Computed values

DFT-PBEsol run on Sn2OFBr(110) surface in Cmme, 7.7 Å slab finished: IP = 5.17 eV
r2SCAN+D3(BJ)-ATM run on Cd2CuP2O8 in P-1, (001) surface, 19.5 Å film finished: IP = 6.56 eV
DFT-PBEsol run on SnTi4Te8(001) surface in F-43m, 5.6 Å slab finished: IP = 4.67 eV
DFT (LDA) run on molybdenum(IV) telluride (MoTe2) in P63mc, atomically thin sheet, 1-layer slab finished: IP = 5.15 eV [experiment: MoTe2 (P63/mmc): ionisation energy = 4.9 eV ((0001) face, photoemission)]